{"formula": "Ag segregated at the Σ5 (210)[001] symmetric tilt grain boundary in fcc Cu", "case": "area per solute atom of 0.86 nm²", "xc": "RPBE", "remark": "only its sign in r2SCAN was checked against measurements", "Rice-Wang change in cleavage work per impurity atom (negative when embrittling), impurity at its minimum-energy site on either cleaved surface [eV]": -0.26}
{"formula": "pristine (110) facet of W", "case": "ordered monolayer of the phosphonic acid C2H7O3P (R-PO(OH)2 → RPO3H* + ½ H2, R = ethyl)", "xc": "optB88-vdW on rev-vdW-DF2 geometries", "remark": "this kind of calculation missed its lab check", "SAM packing density with the lowest energy per adsorbate (3.54 vs 4.04 vs 4.72) [molecules/nm²]": 4.72}
{"formula": "pristine (111) facet of Ni", "case": "ordered monolayer of the thiol C4H10S (R-SH → RS* + ½ H2, R = butyl), Γ = 5.5 molecules nm⁻², 2/cell", "xc": "BEEF-vdW on rev-vdW-DF2 geometries", "remark": "not checked against measurements", "grafting energy per molecule from the vapour onto the ungrafted surface (favourable when negative) [eV]": -1.39, "work function of the unfunctionalized surface [eV]": 5.28}
{"formula": "cobalt disilicide (CoSi2)", "case": "densely packed, square-faceted A step on the (111) facet, fluorite structure, unreconstructed, terrace ending in a whole Si-Co-Si layer, one layer high, from the vicinal (335) surface with terraces 11.9 Å wide, second lowest-energy edge termination in PBEsol at midway chemical potentials, whose least coordinated atom is Si with 5 neighbours, stoichiometric, for the Si atom with 8 neighbours within 2.76 Å", "xc": "PBEsol", "z − z_bulk (z along the outward normal of the vicinal surface) [Å]": 0.06, "average bond length change relative to bulk [%]": 0.3}